DFT results

1. a single Fe adatom on Fe(110): RPBE shortest adatom–Fe bond length at the saddle point of the hop with the lowest activation energy 2.30 Å, zTS − z_top(clean) for the lowest-barrier hop 1.81 Å, Bader partial charge at the lowest-barrier hop's transition state 0.14 e, abs(μ_spin) on the adatom (Hirshfeld, easiest-hop saddle) 3.26 μ_B